Simulation summary

r²SCAN gives CuGaZr (P6$_3$/mmc) a worst-axis resistivity scaling figure of merit ρ$_0$ × λ of 33.3 ×10⁻¹⁶ Ω m².